DFT results

Within DFT (LDA), HfTaTeSSe<sub>2</sub> (C2/m, #12) (under biaxial strain of +1.6% in the (010) plane, other dimensions fixed) is found to have a calculated band gap of 0.00 eV.
Within DFT-PBEsol, BaSrCaFeO<sub>6</sub> (P4<sub>2</sub>/mmc, #131) is found to have a volume of 13.2 Å³ per atom.
Within r2SCAN+D3(BJ)-ATM, SrVAlS4 (P4/nbm) is found to have a volume of 23.7 Å³ per atom.
Co<sub>6</sub>Mg<sub>3</sub>Al<sub>2</sub>Si (Immm, #71) was studied in DFT (LDA), where its density of states within about 0.4 eV of the Fermi level equals 0.687 states/eV per atom.
Within LDA (VWN), chromium phosphide (CrP) (Cmcm, #63) is found to have a density of states within about 0.2 eV of the Fermi level of 0.960 states/eV per atom and a mean Fermi velocity of 2.419 10⁵ m/s.
YCuP<sub>2</sub>Te<sub>6</sub> (P-31c, #163) was studied in HSE06+D3(BJ), where its calculated smallest direct gap equals 1.044 eV.
Within sX-LDA, CsInBiH (P3m1, #156) (under biaxial strain of +2% in the (0001) plane, other dimensions fixed) (remark: doubtful: the gap is so narrow that the bands may be crossed or inverted) is found to have a calculated band gap of 0.02 eV.
ordered NbWS<sub>3.5</sub>Se<sub>0.5</sub> (P3m1, #156) was studied in rev-vdW-DF2, where its density of states within about 0.4 eV of the Fermi level equals 0.383 states/eV per atom.